Calculated properties

According to TASK, interstitial oxygen close to the interface of SiO2 with the (1-100) face of 4H-SiC (5.5 Å into 4H-SiC from interface 2, bonded to 1 C + 1 Si at charge 0 and to 4 Si at charge -2) (remark: one site in one model; its depth differs with its charge; the same calculation in HSE06 missed its lab check) has a Hubbard U of the defect level, U_eff, with q = -1 as the middle charge state of -2.33 eV.

At the HSE06 level, a vacancy on an O site with Cl incorporated, near the interface of SiO2 on Si3N4 (0.2 Å into the a-Si3N4 from interface 1) (remark: one site in one model; the defect moves or rebonds away from this site) shows a net spin polarization N↑ − N↓ in charge state -1 of 0.00 Bohr magnetons, a nearest-neighbour distance of the Cl atom (Cl–Si), q = -1 of 2.032 Å and a net atomic charge on the Cl atom from IAO population analysis, charge state -1 of -0.28 e.

At the BEEF-vdW on rev-vdW-DF2 geometries level, an ordered monolayer of the phosphonic acid C8H19O3P (R-PO(OH)2 → RPO3H* + H*, R = octyl, H* on a surface anion) on bare β-Ga2O3(010) (1.46 molecules per nm², 1 per cell) (remark: this kind of calculation missed its lab check; such changes were mostly too negative; protons moved, so the layer isn't quite the equation's product) shows a change in work function after coating, taken as the vacuum-level step with band bending neglected of -0.61 eV.

At the r2SCAN ΔSCF on r2SCAN+rVV10 geometries level, a C atom (bonded to N and 3 C; one of 2 alike) of intact adsorbed Mo(NtBu)2(NMe2)2 on pristine Mo(110) (θ = 0.65 nm⁻²) (remark: not checked against measurements; at best metastable, as a reacted form is lower) shows a core-level C 1s binding-energy shift (relative to C bonded to N and 3 C in gaseous Mo(NtBu)2(NMe2)2, after adding the adsorbate-free surface's work function) of -0.30 eV, an initial-state part of the C 1s shift (relative to C bonded to N and 3 C in gaseous Mo(NtBu)2(NMe2)2, after adding the adsorbate-free surface's work function) of 1.46 eV and a final-state (screening) part of the C 1s shift (relative to C bonded to N and 3 C in gaseous Mo(NtBu)2(NMe2)2, after adding the adsorbate-free surface's work function) of -1.76 eV.

According to HISS, P substituting for Ge near the interface between GeO2 and Ge(001) (located in Ge, interface 1 at a distance of 3.6 Å) (remark: one site in one model; the same calculation in HSE06 missed its lab check) has a +1/-1 CTL with respect to the VBM of Ge of 0.80 eV.

According to r²SCAN, Mg on Ru's site in amorphous Ru80P20 (mean over sites) (remark: not checked against measurements; a learned potential made the glass) has a substitution energy relative to bulk Mg and bulk Ru of -0.33 eV.

At the DD-PBE0 on HSE06 geometries level, Be on C's site in 4H-SiC in P63mc (4H polytype, charge +1, spin 3/2, on the quasi-cubic site of C, about C3v symmetry, nucleus: Be with 4 Si at 2.10 to 2.11 Å, part of the defect and with the most spin) (remark: this charge is never the stable one) shows a ⁹Be Fermi contact parameter of -6.67 MHz, an axial hyperfine constant (A∥ − a_iso)/2 of the ⁹Be nucleus of -0.08 MHz, a CQ(⁹Be) of 0.03 MHz and a site spin magnetisation (Voronoi-cell integration) of 0.954 electrons.

At the harmonic transition-state theory on RPBE//rev-vdW-DF2 level, Ru(CO)5* → Ru(CO)4* + CO* on Al-terminated RuAl(100) with 3.1 CH3CH(CH2)CH3 nm⁻² preadsorbed (slab area 1.61 × 10⁻¹⁴ cm² per cell) (remark: may be too fast, as any rise to the separated fragments isn't counted) shows a log₁₀ of the reaction probability per gas-surface collision at 300 °C, without blocking by the layer of -22.4.

At the BEEF-vdW on rev-vdW-DF2 geometries level, an ordered monolayer of the amine C10H6F17N (R-NH2 → RNH2*, R = 1H,1H,2H,2H-perfluorodecyl) on clean Ta-terminated θ-TaN(0001) (Γ = 2.69 molecules nm⁻², 1/cell) (remark: not checked against measurements) shows a work function of the surface without the monolayer of 5.25 eV.

According to r2SCAN ΔSCF on r2SCAN+rVV10 geometries, a surface O atom (bonded to H and Zn, and to Sn of the adsorbate; donating an H bond to O; 0.6 Å above the adsorbate-free surface's top heavy atom) beside the adsorbed product of the step O-SnMe(NMe2)2* + H2O → O-SnMe(NMe2)(OH)* + HNMe2 (earlier: SnMe(NMe2)3 binds at O-H and loses NMe2 as HNMe2) on hydroxylated wz-ZnO(0001) (5.6 μ-OH nm⁻²) (θ = 0.92 nm⁻²) (remark: its lab check passed, but had no case like this; the slab has an unscreened polarization field; the product may have lower forms) has an O 1s core-level shift from the substrate line (final-state part only) of 0.91 eV.

According to DD-PBE0, interstitial Cl in amorphous In-Ga-Zn-O with an In:Ga:Zn atomic ratio of 4:2:3 (site average) (remark: a learned potential made the glass; not checked against measurements; a lower hop is often missed; one hop doesn't show how mobile it is) has a lowest Em for one Cl hop, q = -1 of 1.17 eV.

At the r2SCAN+rVV10 level, a shorted metal/AlN/metal structure ((0001)-oriented wurtzite film, Ru(0001) electrodes) (8 cation planes thick, hcp Ru strained to fit the film, abrupt single-domain model, with 1/3 H added for each outermost cation at its top interface, polarized away from the top interface) (remark: the same calculation in HSE06 missed its lab check; sensitive to the k-mesh) shows a Φn (P pointing away from the interface) of 3.10 eV, an n-type SBH (polarization into the interface) of 3.20 eV, a p-type Schottky barrier with polarisation pointing away from the interface of 1.83 eV and a hole Schottky barrier height with polarization pointing toward the interface of 1.73 eV.

At the HSE06 on r2SCAN geometries level, the nearest metal to an H on metal at an O vacancy holding one H (charge +1) in amorphous In-Zn oxide (In:Zn = 1:2) (remark: such values missed their lab check; a learned potential made the glass; some sites include a lasting rearrangement of the glass) shows a magnitude of the ⁶⁷Zn quadrupole coupling constant C_Q, averaged over 18 sites where the metal is Zn of 19.2 MHz, a ⁶⁷Zn C_Q magnitude (min of 18 Zn sites) of 7.9 MHz, a 18-site maximum of the magnitude of C_Q = eQV_zz/h for Zn-67 where the atom in question is Zn of 29.6 MHz and a site-to-site variation in the absolute ⁶⁷Zn quadrupole coupling constant C_Q (1σ, 18 zinc sites) of 6.3 MHz.

At the LAK on r2SCAN geometries level, 4H-SiC (P63mc) with Ti on 1.56% of the Si sites (7.6×10²⁰ cm⁻³) (periodic array of neutral dopants, site beside 4 C (quasi-cubic), at the undoped r2SCAN lattice, site symmetry 3m, no spin-orbit coupling) (remark: not checked against measurements) shows a theoretical Eg (undoped host) of 3.008 eV.

According to a mean-field microkinetic model on rev-vdW-DF2 (worse than guessing on published processes), thermal ALD of Ir on Ir(211) from Ir(hfac)(CO)2, then H2O (doses: 10 Pa for 2 s then 100 Pa for 10 s, with 5 s purges, hfac: hexafluoroacetylacetonate) (remark: this model missed its lab check; every site acts as a step edge in the model; the precursor already loosens a ligand as it lands; the model has no sink for the precursor's carbon, so any that stays limits growth; self-limited growth, with solid C favoured) has a net GPC (Ir, 200 °C) of 1.5 atoms/nm².

At the ωB97X-D3(BJ) level, the transition state of the gas-phase protolysis Mo(CH3O)Cl3 + CH3OH → Mo(CH3O)2Cl2 + HCl (triplet path) shows an imaginary frequency magnitude of 597 1/cm, a sum of Hirshfeld charges on the atoms of the first reactant of -0.04 e and a total spin population on the atoms of the first reactant of 1.96.

According to HSE06 at r2SCAN's lattice, the Ga_As–O_As pair in gallium arsenide (GaAs) (charge state -1, Cs symmetry) has a mean O–Ga distance over 3 neighbors of the defect O atom in a 64-site cell with one k-point of 2.022 Å.

At the r²SCAN level, a Zn atom (bonded to 5 O; to 4 O without the defect; 3.10 Å from the defect) at interstitial H (charge -1; as a hydroxyl; nearest metals Ga at 2.2 Å, Ga at 2.2 Å, Zn at 2.4 Å, Ga at 2.9 Å and Ga at 3.1 Å) in amorphous oxide of Ga and Zn in the atomic ratio 2:1 (remark: not checked against measurements; a learned potential made the glass; metals trap two of the electrons; without the cell's charged background, about 0.2 eV higher per unit of positive charge; with the core hole its sign may differ) shows a Zn 1s XPS binding energy shift (initial-state approximation) referenced to the mean of all Zn sites in the defect-free film of -0.18 eV and a Zn 1s binding energy shift in the initial-state approximation, relative to the same atom without the defect of 0.09 eV.

At the TASK level, an N vacancy with added F near the interface of SiO2 on the polar faces of GaN (5.9 Å deep in GaN, interface 2, N-face (000-1) GaN/SiO2) (remark: one site in one model; shallow levels aren't counted) shows an equilibrium trap charge state with the Fermi level at Ev of GaN of 2 e and a most stable defect charge when the Fermi energy is at the bottom of the GaN conduction band of 0.00 e.

At the RPBE//r2SCAN+rVV10 level, the etch step (*O)3SiF + HF(g) + H2O(g) → (*O)2SiF2 + *OH + H2O(g) (HF breaking the Si-O back bond, with H2O as the proton's relay; biaxially strained by +2%) on single-silanol-terminated (101) surface of α-cristobalite SiO2 with a hydroxyl density of 4.9 nm⁻² (simulation box with 1.70 nm² in-plane area) (remark: not checked against measurements) shows an E_coads (both molecules before reaction, negative when bound) of -0.76 eV, a reaction energy ΔEr (free reactants → free products) of 0.49 eV, an energy of the separated products relative to the separated reactants for the best site found of -0.05 eV and an energy of the adsorbed products relative to the separated reactants of 0.13 eV.

At the PBEsol on r2SCAN geometries level, the Hf_Nb defect in trigonal niobium nitride (Nb2N) in P-31m (chemical-potential range limited by precipitation of the pure elements or by vacancies forming spontaneously, without other compounds as competing phases) (remark: not checked against measurements) shows a solution energy of Hf under Nb-rich conditions, relative to bulk Hf of -0.57 eV and a solution energy of Hf under N-rich conditions, relative to bulk Hf of -2.18 eV.

According to B3LYP-D4/C-PCM with 12 explicit outer waters, [CeF2(H2O)6]²⁺(aq) (SAPR-8, S = 0) has an av. Ce–F bond distance of 2.095 Å, a d_avg(Ce–OH₂) of 2.501 Å, a hydrogen-bond number NHB (donor: solute, acceptor: outer waters) of 12 and a H-bond count with outer waters (solute as acceptor) of 4.

According to LAK on r2SCAN geometries, a Zn atom (bonded to 4 O; 3.70 Å from the defect) at interstitial H (charge +1; as a hydroxyl; nearest metals Zn at 2.3 Å, Zn at 2.3 Å, Zn at 2.5 Å, Zn at 2.6 Å and Zn at 2.6 Å) in amorphous oxide of Ga and Zn in the atomic ratio 1:5 (remark: such values missed their lab check; a learned potential made the glass) has a ⁶⁷Zn NQCC (C_Q) of 21.0 MHz.

At the HSE06 level, Ce-doped wurtzite ZnO with Ce on 4.17% of cation sites and charge-compensating vacancies on 4.17% of cation sites (stress-free, Zn44Ce2O48 SQS supercell, one configuration) (remark: not checked against measurements) shows a stiffened longitudinal acoustic velocity along c of 6.20 km s⁻¹.